First-principles data

Ca2 O10 Si1 Sn1 Ti2 (#5) was studied in B3PW91 (remark: doubtful: it includes the strain energy of another functional's geometry), where its E_mix (ref. CaTiSiO₅ and CaTiSnO₅, both C2/c) equals 13.58 meV/atom.